{"formula": "4-cation-layer unsupported (101) slab of anatase TiO2 (space group I41/amd)", "case": "2×1 cell, with 2 H2O taken up on each face per 39 Å² cell", "xc": "r2SCAN+rVV10", "remark": "not checked against measurements", "ECoN in cation layer 1 from the surface (mean of both sides)": 5.4, "ECoN in cation layer 2 from the surface (mean of both sides)": 5.9}
{"formula": "initially bare (-111)-oriented monoclinic HfO2 with 5.3 × 10¹⁴ S atoms/cm² incorporated in place of O", "case": "reaction O(surface) + H2S(g) → S(surface) + H2O(g), 1.31 nm² cell", "xc": "HSE06//r2SCAN+rVV10", "remark": "not checked against measurements", "cumulative average reaction energy up to this coverage, starting from zero [eV]": 0.10, "coverage-averaged reaction energy, 3.1 nm⁻² → this coverage [eV]": 0.50}
{"formula": "gas-phase electron-impact dissociative ionization e + ZnCl(OCH2CF3) → ZnCl⁺ + OCH2CF3 + 2e", "xc": "B2GP-PLYP-D3(BJ)//ωB97X-D3(BJ)", "remark": "not checked against measurements", "thermochemical threshold Eth(0 K) [eV]": 12.68}
{"formula": "Ti-doped monoclinic ZrO2 (P21/c) with 6.25% of cation sites substituted", "case": "clamped to the polar phase's (001) plane at -1% biaxial strain, in its own lowest orientation, one quasi-random Zr30Ti2O64 cell", "xc": "r2SCAN+rVV10", "mean qB(Ti) [e]": 2.35, "mean qB(Zr) [e]": 2.68, "mean qB(O) [e]": -1.33}
{"formula": "YNi4Si", "sg": "Cmmm, No. 65", "case": "with the a axis shorter than b", "xc": "PBEsol + Boltzmann transport", "remark": "the same calculation in r2SCAN missed its lab check", "phonon-limited electrical resistivity along a at 673 K [micro-ohm cm]": 44.7, "electron-phonon resistivity at 673 K along [010] [micro-ohm cm]": 28.7, "ρc(673 K), phonon-limited [micro-ohm cm]": 36.1, "ρph,avg at 673 K (average over directions) [micro-ohm cm]": 35.3}
{"formula": "electron-attachment-induced SiH3 loss from gas-phase AlH2(SiH3) giving AlH2⁻", "xc": "PBE0-D3(BJ)//ωB97X-D3(BJ)", "remark": "not checked against measurements", "thermochemical threshold Eth(0 K) [eV]": 1.87}
{"formula": "β-Si3N4", "sg": "P63/m", "case": "P on Si's site next to a vacancy of N, charge -3, spin 1/2, on the N site with 3 Si at a mean 1.74 Å, about Cs symmetry, nucleus: N with 2 Si at 1.62 to 1.63 Å, 2.51 Å from the atom with the most spin, mean of 2 alike", "xc": "HSE06 hybrid DFT", "remark": "its atoms moved far from the named sites", "isotropic ¹⁴N hfcc [MHz]": 9.02, "¹⁴N anisotropic hyperfine constant b (A∥ = a + 2b) [MHz]": 1.88, "CQ(¹⁴N) [MHz]": 1.01, "EFG asymmetry (Vxx − Vyy)/Vzz": 0.70, "atomic spin population (Voronoi partitioning) [electrons]": 0.037, "spin-up minus spin-down s occupation in the atom's PAW sphere [electrons]": 0.003}
{"formula": "InGaZnO4 in the amorphous phase", "case": "O atom (bonded to 3 Ga; 2.96 Å from the defect) at interstitial H (charge +1; as a hydroxyl; nearest metals Ga at 2.4 Å, Ga at 2.5 Å, Zn at 2.7 Å, Ga at 3.0 Å and Ga at 3.1 Å)", "xc": "r2SCAN meta-GGA", "remark": "not checked against measurements; a learned potential made the glass; without the cell's charged background, about 0.2 eV higher per unit of positive charge; with the core hole its sign may differ", "initial-state chemical shift of the O 1s binding energy from its mean in the defect-free film [eV]": 0.16, "initial-state O 1s core-level shift (CLS) from the same atom's binding energy in the pristine structure [eV]": 0.03}
{"formula": "CCHC(C)O adsorbed on Ru(10-15)", "xc": "RPBE//rev-vdW-DF2", "remark": "the same calculation in rev-vdW-DF2 missed its lab check", "formation energy referenced to gas-phase CH4, H2O and H2 [eV]": 5.57}
{"formula": "Al", "sg": "Fm-3m, No. 225", "case": "pair of hydrogen and nitrogen interstitials, 108-site supercell, 3.36 Å apart, sharing no host neighbours, H beside 4 Al, N beside 4 Al", "xc": "r2SCAN meta-GGA", "remark": "not checked against measurements", "Eb (positive if bound) [eV]": 0.035}
{"formula": "polar orthorhombic (Pca21) Hf0.5Zr0.5O2 with Er on 12.5% of the cation sites and compensating vacancies on 3.12% of the O sites", "case": "stress-free, one quasi-random Hf14Zr14Er4O62 cell, single domain, axis 1 the long one and 3 along the polarization as counted from fluorite", "xc": "DFT-LDA", "remark": "not checked against measurements; functionals disagree widely", "d33 piezoelectric coefficient [pm/V]": -1.9, "film piezoelectric modulus d33,f under substrate clamping, along c [pm/V]": -1.79}
{"formula": "an extra Ba atom in hydrogenated amorphous silicon nitride (SiN:H) with 20% H", "case": "charge +1, Fermi level at mid-gap, mean over cells' lowest sites", "xc": "r2SCAN meta-GGA", "remark": "not checked against measurements; the glass is a bond-switching model; charge or spin leaves the guest in some cells", "E_sol (ref. bulk Ba) [eV]": -1.29, "solution energy referenced to the isolated Ba atom [eV]": -3.30}
{"formula": "(2×1)-reconstructed Si(100) with each dimer capped by one OH and one H (OH groups all on the same side of the row)", "case": "1.18 nm² cell", "xc": "HSE06-D3(BJ)//r2SCAN+rVV10", "highest occupied state of the slab referenced to the vacuum level [eV]": -5.22, "slab CBM vs. vacuum [eV]": -3.23}
{"formula": "dissociation step *Al(CH3)Cl → *AlCl + *CH3 on the (111) facet of Al3Sc terminated by both Al and Sc", "xc": "harmonic transition-state theory on rev-vdW-DF2", "remark": "this method missed its lab check on barriers", "log10 of the rate constant of the forward reaction in s⁻¹ at 200 °C": 0.3, "log10 of the rate constant of the forward reaction in s⁻¹ at 300 °C": 2.3, "log10 of the rate constant of the forward reaction in s⁻¹ at 400 °C": 3.8, "log10 of the reverse reaction rate per site in s⁻¹ at unit coverages and 300 °C": 6.1}
{"formula": "CH3 on Mo(111)", "case": "1.2 nm² cell", "xc": "RPBE//rev-vdW-DF2", "remark": "at best metastable in rev-vdW-DF2", "mean adsorption energy (per adsorbate, negative for favorable adsorption) at a surface density of 11.6 nm⁻² [eV]": -1.15}
{"formula": "H3PO4(aq) + GeH2(GeH3)2(aq) → P(O)(OH)2(OGeH(GeH3)2)(aq) + H2(aq)", "case": "undissociated molecules at 1 mol/L in pure water, no explicit solvent", "xc": "LC-ωPBE-D3(BJ)/SMD//B3LYP-D4", "remark": "checked against only a few measurements", "reaction free energy at 25 °C [kJ mol⁻¹]": -7.2}